We ran HSE06 on Ca2Ni3ZnSi4 (P-4m2, no. 115) and found that its DOS near EF (about ±0.4 eV) is 0.334 states/eV per atom. When P substituting for C in Ta2GaC MAX phase (P63/mmc) (1 in 8) is calculated with HSE06, the DOS near EF (about ±0.4 eV) is 0.327 states/eV per atom. We ran HSE06 on HfZrMnSi2 (C2/m, no. 12) and found that its DOS near EF (about ±0.4 eV) is 0.454 states/eV per atom. We ran r2SCAN+SOC on Pd substituting for Pt (next to 8 Pt, 2 Sb and 2 Zn) in Pt6ZnSb (P4/mmm) (1 in 24) and found that its DOS near EF (about ±0.4 eV) is 0.466 states/eV per atom. We ran LDA on a free-standing 2D crystal of CoPtSe4 and found that its DOS near EF (about ±0.4 eV) is 0.838 states/eV per atom. We ran GAM on the neutral barium vacancy (V_Ba) (9-fold site) in Ba3Ti2O6 (I4/mmm, no. 139) (supercell of 44 atoms) and found that its DOS near EF (about ±0.4 eV) is 0.386 states/eV per atom. We ran v2-sregTM on zinc at the nickel position (Zn_Ni) (12-fold site) in LaZrNi8B2 (P6/mmm, no. 191) (1 in every 24 substituted) and found that its DOS near EF (about ±0.4 eV) is 0.631 states/eV per atom. We ran PBEsol on Cr3Pd (Pm-3n, no. 223) and found that its DOS near EF (about ±0.4 eV) is 1.332 states/eV per atom, its Voigt–Reuss–Hill shear modulus is 71.17 GPa, its Young's modulus E in the Hill approximation is 195.7 GPa, its second-order elastic constant C11 is 437.9 GPa, its second-order elastic constant C12 is 171.7 GPa and its second-order elastic constant C44 is 45.52 GPa. When zinc at the molybdenum position (Zn_Mo) in alpha-MoB2 (1 in every 8 substituted) is calculated with LDA, the DOS near EF (about ±0.4 eV) is 0.434 states/eV per atom. We ran LDA on platinum at the aluminum position (Pt_Al) (site 4 of 5) in TiAl3 (I4/mmm, no. 139) (8.33% Pt-doped) and found that its DOS near EF (about ±0.4 eV) is 0.529 states/eV per atom. When Pt2Pd13 (P-1, no. 2) is calculated with LDA, the DOS near EF (about ±0.4 eV) is 1.746 states/eV per atom. When the neutral hafnium vacancy (V_Hf) (12-fold site) in Hf2Zr2O (P4/mmm, no. 123) (supercell of 40 atoms) is calculated with r²SCAN, the DOS near EF (about ±0.4 eV) is 0.753 states/eV per atom. We ran PBEsol on the neutral palladium vacancy (V_Pd) (site 3 of 5) in Y3TaPd12 (P4/mmm, no. 123) (supercell of 32 atoms) and found that its DOS near EF (about ±0.4 eV) is 0.288 states/eV per atom. When HfRhCuAl (F-43m, no. 216) is calculated with SG4, the DOS near EF (about ±0.4 eV) is 0.562 states/eV per atom. When a neutral ruthenium-on-platinum antisite (Ru_Pt) in Ru2CoPtAl4 (Cmmm, no. 65) (supercell of 32 atoms) is calculated with r²SCAN, the DOS near EF (about ±0.4 eV) is 0.448 states/eV per atom, the spin polarization near the Fermi level is -6.91 %, the net spin magnetisation per cell is 1.75 μ_B and the highest spin magnetic moment among all atomic sites is 1.000 μ_B. When the neutral aluminum vacancy (V_Al) (5-fold site) in Sr2Ag4ZnAl3 (P-4m2, no. 115) (supercell of 40 atoms) is calculated with PBEsol, the DOS near EF (about ±0.4 eV) is 0.529 states/eV per atom. We ran HISS on the neutral copper vacancy (V_Cu) in MgSc4Ir2Cu (R-3m, no. 166) (supercell of 32 atoms) and found that its DOS near EF (about ±0.4 eV) is 0.523 states/eV per atom. We ran HSE06 on a neutral Sn-on-In antisite (site 2 of 7) in Ag3In7Sn2 (P3m1) (36-atom cell) and found that its DOS near EF (about ±0.4 eV) is 0.341 states/eV per atom. We ran TM on SrPt3Ga2 (P6/mmm, no. 191) and found that its DOS near EF (about ±0.4 eV) is 0.291 states/eV per atom. When niobium at the tungsten position (Nb_W) in Ta2W (C2/m, no. 12) (1 in every 12 substituted) is calculated with HSE06, the DOS near EF (about ±0.4 eV) is 0.817 states/eV per atom. When zirconium at the niobium position (Zr_Nb) in SrNbIr (P4/nmm, no. 129) (1 in every 8 substituted) is calculated with OFR2, the DOS near EF (about ±0.4 eV) is 0.824 states/eV per atom. We ran MS-PBEl on iron at the vanadium position (Fe_V) in L12 VRh3 (25% Fe-doped) and found that its DOS near EF (about ±0.4 eV) is 0.710 states/eV per atom, its spin polarization near the Fermi level is 8.77 %, its net spin magnetisation per cell is 4.008 μ_B and its highest spin magnetic moment among all atomic sites is 3.335 μ_B. We ran vdW-DF2 on the neutral carbon vacancy (V_C) in YPt2B2C (I4/mmm, no. 139) (supercell of 30 atoms) and found that its DOS near EF (about ±0.4 eV) is 0.361 states/eV per atom. When V3Mo5 (Im-3m, no. 229) is calculated with r²SCAN, the DOS near EF (about ±0.4 eV) is 0.636 states/eV per atom. We ran r2SCAN+SOC on tantalum at the scandium position (Ta_Sc) in ScNi2Cu4 (I4/mmm, no. 139) (1 in every 4 substituted) and found that its DOS near EF (about ±0.4 eV) is 0.671 states/eV per atom. We ran r2SCAN+SOC on platinum at the palladium position (Pt_Pd) in Sr2Pd (I4/mmm, no. 139) (1 in every 9 substituted) and found that its DOS near EF (about ±0.4 eV) is 0.588 states/eV per atom. We ran mBEEF on Pt2Co2SiGe (P4mm, no. 99) and found that its DOS near EF (about ±0.4 eV) is 0.491 states/eV per atom, its spin polarization near the Fermi level is -63.71 % and its highest spin magnetic moment among all atomic sites is 1.024 μ_B. When Ge substituting for Ga (site 3 of 3) in Sr2Ga3 (C2/c) (1 in 18) is calculated with r2SCAN+D3(BJ), the DOS near EF (about ±0.4 eV) is 0.491 states/eV per atom. We ran r²SCAN on the neutral titanium vacancy (V_Ti) (10-fold site) in Ti2PdCu2 (P4/nmm, no. 129) (supercell of 40 atoms) and found that its DOS near EF (about ±0.4 eV) is 0.562 states/eV per atom. We ran LDA on indium at the silver position (In_Ag) (next to 7 Ag and 6 Cu) in Ag5Cu3 (Pmm2, no. 25) (1 in every 20 substituted) and found that its DOS near EF (about ±0.4 eV) is 0.287 states/eV per atom. We ran LDA on Al substituting for Ga (6-fold site) in BaIr2Ga3 (Cmcm) (1 in 12) and found that its DOS near EF (about ±0.4 eV) is 0.433 states/eV per atom. When the neutral hafnium vacancy (V_Hf) in HfZr2MoC4 (R3m, no. 160) (supercell of 32 atoms) is calculated with r2SCAN-L, the DOS near EF (about ±0.4 eV) is 0.368 states/eV per atom.